Simulation summary

free-standing ZrO₂ slab (parent phase: cubic Fm-3m, orientation: (111), cation layers: 5), in-plane lattice strained +3% biaxially, without adsorbates, symmetry held by r²SCAN+rVV10 (remark: not checked against measurements; keeps its phase only while its symmetry is held) -> average surface M–O_3c bond length 2.26 Å, average Bader charge on surface O atoms bonded to 3 cations -1.35 e, average surface M–O_4c bond length 2.21 Å, average Bader charge on surface O atoms bonded to 4 cations -1.35 e
the reaction Mo(PF3)6(g) + 2/3 O3(g) → Mo(s) + 2 POF3(g) + 4 PF3(g) by rev-vdW-DF2 (remark: this method missed its lab check, putting depositions too far uphill) -> electronic contribution to the reaction energy -3.36 eV, Gibbs reaction energy at 200 °C, all gases at 1 bar each -7.02 eV, Gibbs reaction energy at 300 °C, all gases at 1 bar each -7.72 eV, Gibbs reaction energy at 400 °C, all gases at 1 bar each -8.40 eV
amorphous In-Zn mixed oxide with a molar In-to-Zn ratio of 5:1, O atom (neighbours In at 2.05 Å (which has 5 O), In at 2.06 Å (5 O), In at 2.14 Å (5 O)), pristine structure from quench run 2, 1 eV line broadening, absolute energy scale set by the measured peak of ZnO by LAK with a full core hole on r²SCAN geometries (remark: not checked against measurements; a learned potential made the glass) -> O K-edge XAS peak cross-section (1st of 4 peaks) 0.89 Mb, σ_peak (O K-edge, 2nd of 4 peaks) 0.65 Mb, O K-edge NEXAFS cross section at the 3rd of 4 maxima 0.52 Mb, cross section at the 4th of 4 maxima in the O K-edge XANES 0.37 Mb
amorphous Ga-Zn mixed oxide with a molar Ga-to-Zn ratio of 2:1, Ga atom (bonded to 4 O; 3.65 Å from the defect) at an O vacancy (charge +2; the missing O was bonded to 2 Ga and 1 Zn; nearest metals Ga at 2.3 Å, Zn at 2.3 Å, Ga at 2.4 Å, Ga at 3.1 Å and Ga at 3.4 Å) by HSE06 on r²SCAN geometries (remark: such values missed their lab check; a learned potential made the glass) -> C_Q(⁷¹Ga) 21.5 MHz
reaction [Ru(OH)₄(H₂O)₂] + C₂H₂O₄ ⇌ [RuO(C₂O₄)(H₂O)₃] + 2 H₂O in aqueous solution, ligand, in any protonation state: oxalate by PBE0-D3(BJ)/SMD//B3LYP-D4 with no outer waters (remark: not checked against measurements, and ωB97M-V/SMD's mean absolute error on binding constants is 9.3 log units) -> decadic logarithm of Keq at 25 °C 14.6
indium at the coincidence-lattice interface between Cu(111) and the N-terminated (0001̄) face of wurtzite-structure AlN, areal solute density 1/0.72 nm⁻², commensurate 13:9 surface cells, θ = 13.9°, ε(AlN) = -2.2%, -2.2% by r2SCAN meta-GGA (remark: this method missed its lab check; an idealized interface, with no sites tried inside the AlN; the cell's two interfaces act on each other across the thin layer; the fracture surfaces are metastable; the conductor would break within itself first) -> Rice-Wang change in work of separation per solute atom, solute on the Cu fracture surface (negative if embrittling) -0.45 eV, segregation-induced change in ideal work of fracture per unit area, solute ending up on the Cu fracture surface -0.10 J m⁻²
BCl₃/GaN(0001), H on 3/4 of the outermost Ga atoms, undissociated, 0.95 molecules/nm² by RPBE-D3//r²SCAN+rVV10 (remark: not checked against measurements; the slab has an unscreened polarization field; a bond of the surface opens) -> ΔE_ads (negative means binding) -1.53 eV
amorphous InGaZnO_x (In/Ga/Zn molar ratio 2/1/1), O atom (of those within 4 Å) whose 1s level changes most at interstitial H (charge -1) by r2SCAN meta-GGA (remark: such values missed their lab check; a learned potential made the glass; some sites aren't minima in HSE06; some sites include a lasting rearrangement of the glass; most sites probably have a lower form) -> average magnitude of C_Q = e²qQ/h for ¹⁷O across 32 sites 3.70 MHz, minimum magnitude of the ¹⁷O quadrupolar coupling constant C_Q over 32 sites 1.35 MHz, ¹⁷O C_Q magnitude (max of 32 sites) 5.56 MHz, 1σ width of the distribution of oxygen-17 quadrupolar coupling (C_Q) magnitudes over 32 sites 1.22 MHz, unsigned ¹⁷O QCC (C_Q), avg. of the 6 O(2 In, 1 Zn) sites 4.21 MHz
N₂O* → NO* + N* on Rh(111) precovered with 3.0 PF₃/nm², A = 1.01 nm² by r²SCAN+rVV10//rev-vdW-DF2 (remark: the same calculation in rev-vdW-DF2 missed its lab check on clean surfaces' barriers; the saddle is mainly another motion than the bond's breaking; the slab's lower magnetic state isn't used) -> Ea from the adsorbed reactant 0.21 eV, reverse activation barrier from the separately adsorbed products 2.34 eV, transition-state energy relative to the gas-phase reactant -0.43 eV, transition-state destabilization relative to the clean surface, both energies referenced to the gas (positive = less stable) 0.20 eV
A-La₂O₃, Ta interstitial defect by DD-RSH-CAM (remark: a lower state may be missing; spin-orbit coupling matters here, and is left out; less sure for a partly filled d or f shell; r2SCAN misplaces the host's 4f levels; the host's gap may be too wide; this method missed its lab check) -> acceptor ionization energy (0/-) 5.54 eV, (0/-) CTL below the CBM 0.69 eV
MoN (Pnma), O hopping between interstitial positions, resting state O_N plus kicked-out N, rate-limiting saddle of three-dimensional migration, CN = 1 N, off-lattice host N by r2SCAN meta-GGA -> smallest ħω of the three localized O modes in a rigid host lattice 52 meV, O vibrational energy ħω (middle of three modes, frozen host lattice) 57 meV, highest vibrational mode energy ħω of O (host atoms fixed) 102 meV
Mg in place of one Si atom 1.6 Å below the Ni/Si-terminated NiSi(010) surface, axes b < a < c by rev-vdW-DF2 (remark: this method missed its lab check on pure metals) -> substitution energy of Mg for Si relative to bulk Mg and bulk Si 0.80 eV, segregation energy ΔE_seg referenced to a like site 5.0 Å beneath the surface (negative values favour this site) 0.05 eV
α-CaF₂, Ag interstitial defect, at the energy minimum of the migration path by DFT (PBEsol) (remark: the supercell may bias an open shell's anisotropy; not checked against measurements) -> one third of the trace of the isotropic elastic dipole tensor, Tr(P)/3, in the 0 charge state (positive if the defect expands the lattice) 13.2 eV
β-Ga2O3 (C2/m) with Ta on 4.17% of the Ga sites (1.6×10²¹ cm⁻³), periodic array of neutral dopants, site beside 6 O, at the undoped r2SCAN lattice, site symmetry m, no spin-orbit coupling by TASK on r²SCAN geometries (remark: not checked against measurements; dopant states pin the Fermi level, so the carrier count is an estimate) -> energy shift upon doping of the lowest majority-spin level of the split conduction band minimum -0.243 eV, share of spectral weight held by the lowest level resulting from the splitting of the majority-spin CBM 24 %, shift of the second-lowest majority-spin component of the split CBM relative to the undoped CBM 0.064 eV, second-lowest split CB-edge level spectral weight, majority spin 73 %
Si(100)-(2×1):H,OH with one of each on every dimer and all OH along the same edge of the row, C atom (in a molecule with no bond to the surface; bonded to 3 H and C; one of 3 alike) of intact adsorbed NEt3, surface coverage 0.85 nm⁻² by PBEsol ΔSCF on r²SCAN+rVV10 geometries (remark: the surface is metastable, as it has a lower form) -> EB(C 1s) (adsorbate-free surface E_vac = 0, calibrated to one experimental line) 289.70 eV
amorphous In-Ga-Zn oxide (In:Ga:Zn = 1:1:2), O atom (neighbours Ga at 1.82 Å (which has 4 O), Zn at 1.93 Å (4 O), In at 2.17 Å (4 O); 3.04 Å from the defect) at an O vacancy holding one H (charge 0; as H on metal; the missing O was bonded to 1 In and 2 Zn; nearest metals Zn at 1.7 Å, Zn at 2.0 Å, In at 2.3 Å, Zn at 3.0 Å and Zn at 3.1 Å) by LAK on r²SCAN geometries (remark: a learned potential made the glass; this form is never the stable one in HSE06) -> spin-up minus spin-down s-electron count in the atomic PAW sphere 0.011 electrons, spin-up minus spin-down p occupancy of the atom's PAW sphere 0.106 electrons
dissociation of adsorbed Ir(C₂H₄) into adsorbed Ir and adsorbed C₂H₄ on Al/Ir-terminated IrAl(110) precovered with 5.9 AlCl/nm², A = 1.02 nm² by r²SCAN+rVV10//rev-vdW-DF2 (remark: the same calculation in rev-vdW-DF2 missed its lab check on clean surfaces' barriers; an adsorbed state may be short-lived; the layer rearranges into a higher form than its reference, and a lower one may exist; only an estimate, as no saddle converged) -> reverse activation barrier from the separately adsorbed products 1.62 eV
hexagonal BN, C at the N position neighboring C at the N position, at the measured lattice, charge +1, spin 1/2, about C2v symmetry, nucleus: B with 3 N at 1.44 Å, 3.9 Å from the atom with the most spin by HSE06 hybrid DFT (remark: in a test radical the isotropic part was over 25% off the all-electron value) -> boron-11 hyperfine tensor eigenvalue closest to zero -2.56 MHz, boron-11 HFC principal value (second largest in magnitude) -4.76 MHz, boron-11 HFC principal value (largest in magnitude) -5.11 MHz, core-polarization contribution to the ¹¹B isotropic hyperfine coupling constant 0.60 MHz
one Kr atom on free-standing monolayer 1H-MoS2 with a hole of one ring (three Mo and three S columns), at the equilibrium physisorption geometry by rev-vdW-DF2 on r²SCAN+rVV10 geometries -> net magnetic moment 0.00 Bohr magnetons
dissociation of adsorbed MoOCl₄ into adsorbed MoCl₄ and O on I-covered, Si-terminated tetragonal MoSi₂(112) (5.6 I nm⁻²), A = 1.24 nm² by optB88-vdW//rev-vdW-DF2 (remark: the same calculation in rev-vdW-DF2 missed its lab check on clean surfaces' barriers; the barrier may be too high, as the path starts above the reactants' lowest state; the surface itself rearranges; the layer rearranges into a higher form than its reference, and a lower one may exist; the search may have missed a lower arrangement of the layer; any barrier to entering the layer is left out) -> transition-state energy relative to the gas-phase reactant 0.11 eV
RuAl (Pm3̄m), Al lattice sites left vacant at random, 2.8 per 100 lattice sites, i.e. 6% of the Al sublattice, ferromagnetic initialization by DFT (PBEsol) (remark: relaxed without spin) -> minimum Al–Al nearest-neighbor distance 2.84 Å, closest Al···Ru contact 2.49 Å, minimum Ru–Ru nearest-neighbor distance 2.41 Å
the reaction 3 Hf(N(CH3)2)4(g) + 9/2 N2H4(g) → Hf3N4(s) + 12 CH3NCH2(g) + 15/2 H2(g) + 5 NH3(g) by RPBE//rev-vdW-DF2 (remark: this method missed its lab check, putting depositions too far uphill) -> electronic contribution to the reaction energy 2.29 eV, Gibbs reaction energy at 200 °C, all gases at 1 bar each -11.26 eV, Gibbs reaction energy at 300 °C, all gases at 1 bar each -13.54 eV, Gibbs reaction energy at 400 °C, all gases at 1 bar each -15.83 eV
freestanding (010)-oriented Hf₀.₅Zr₀.₅O₂ thin film 6 cation layers thick, cut from the ferroelectric orthorhombic Pca2_1 phase, polar axis c, Hf and Zr in alternate planes, 2×1 cell, bare, doped with 1 Ge for Hf per 53 Å² cell, dopants in the outermost cation layer by r²SCAN+rVV10 (remark: not checked against measurements) -> layer-resolved mean bond-vector change on doping, cation layer 1 from the dopant side 0.16 Å, layer-resolved mean bond-vector change on doping, cation layer 2 from the dopant side 0.13 Å, layer-resolved mean bond-vector change on doping, cation layer 3 from the dopant side 0.03 Å, layer-resolved mean bond-vector change on doping, cation layer 4 from the dopant side 0.01 Å, layer-resolved mean bond-vector change on doping, cation layer 5 from the dopant side 0.00 Å, layer-resolved mean bond-vector change on doping, cation layer 6 from the dopant side 0.00 Å
reaction Ir(EtCp)(chd)* → Ir(cyclo[CH2CHCHCHCHCH])(EtCp)* + H* on Ir(211) precovered with 7.7 CO per nm², 1.82 nm² cell, chd: 1,3-cyclohexadiene by RPBE//rev-vdW-DF2 (remark: an adsorbate's ring lies on the surface, and has nearly left its metal; the reactant is unbound in this method, so this means little) -> Ea from the adsorbed reactant 0.61 eV
amorphous InGaZnO_x (In/Ga/Zn molar ratio 2/3/1), O atom (bonded to 2 Ga and 1 Zn at 1.83 to 1.99 Å), defect-free, melt-quenched sample 5 by LAK on r²SCAN geometries (remark: such values missed their lab check; a learned potential made the glass) -> electric quadrupole coupling constant C_Q of the O-17 nucleus -3.12 MHz
Nb4N3 (I4/mmm), Cr migration by the vacancy mechanism, on Nb's site, paired with a vacancy of Nb by RPBE on r²SCAN geometries (remark: not checked against measurements; activation energies built on it missed their lab check) -> migration barrier within the (001) plane 3.13 eV, upper limit on the migration energy for diffusion in all three dimensions 3.74 eV, maximum saddle-point energy of the dopant-moving jumps, with the lowest dopant–vacancy pair as zero 1.66 eV
aqueous half-reaction [Cu(NH3)5(H2O)]³⁺ + e⁻ ⇌ [Cu(NH3)5]²⁺ + H2O by PBE0-D3(BJ)/SMD//B3LYP-D4 with 12 explicit outer waters (remark: the method's mean absolute error on like measurements is 0.19 V) -> standard reduction potential on the SHE scale 1.98 V
amorphous In-Zn oxide (In:Zn = 1:1), In atom (bonded to 6 O; 2.72 Å from the defect) at interstitial H (charge -1; as a hydroxyl; nearest metals In at 2.6 Å, In at 2.7 Å, In at 3.2 Å, In at 3.2 Å and In at 3.4 Å) by HSE06 on r²SCAN geometries (remark: such values missed their lab check, which had only other elements; a learned potential made the glass; it may ionize in a larger cell; metals trap two of the electrons, and in HSE06 such forms are almost never as stable as charge +1) -> indium-115 quadrupolar coupling C_Q -186 MHz
oxygen vacancy with 2 incorporated fluorine atoms near the interface of amorphous HfO₂ on amorphous SiO₂, depth in a-SiO₂ = 0.8 Å, relative to interface 1 by HSE06 hybrid DFT (remark: one site in one model; not checked against measurements) -> energy change on passivation, atoms exchanged with F₂ molecules, Fermi level at midgap of amorphous HfO₂ (negative if exothermic) -7.28 eV, passivation reaction energy using 2 HF as the source and giving off H₂ (negative for exothermic), with EF at mid-gap of amorphous HfO₂ -1.47 eV
H/Ge(100)-(2×1) (1 ML, one H per dimer atom), C atom (in C2H5Zn; bonded to 3 H and C) of the adsorbed product of the step Ge-H* + ZnEt2 → Ge-ZnEt* + C2H6, surface coverage 0.78 nm⁻² by r²SCAN on r²SCAN+rVV10 geometries (remark: the product may have lower forms) -> Bader atomic charge q(C) in the electronic ground state 0.04 e, atoms-in-molecules (AIM) charge on C with the core vacancy present and its charge counted -1.09 e, Bader electrons gained by the adsorbate upon core-hole creation (overestimates the charge transfer) 0.23
Ti2AlC (P63/mmc), Ga migration by the interstitial mechanism by PBEsol on r²SCAN geometries (remark: not checked against measurements) -> migration barrier within the (001) plane 0.13 eV, upper limit on the migration energy for diffusion in all three dimensions 7.22 eV, solution energy at the highest saddle point, relative to bulk Ga 0.38 eV
hydroxylated monoclinic HfO2(-111), with 2.3 terminal OH and 2.3 bridging OH per nm², surface Hf atom (bonded to 6 O, and to N of the adsorbate; 1.8 Å below the adsorbate-free surface's top heavy atom) beside the adsorbed product of the step O-Sn(NMe2)3* + H2O → O-Sn(NMe2)2(OH)* + HNMe2 (earlier: Sn(NMe2)4 binds at O-H and loses NMe2 as HNMe2), coverage 0.76 per nm² by r²SCAN+rVV10 (remark: the product may have lower forms) -> shortest Hf-O bond distance 2.06 Å, largest bond length d(Hf–O) 2.28 Å, Hf–N(ads) bond length 2.49 Å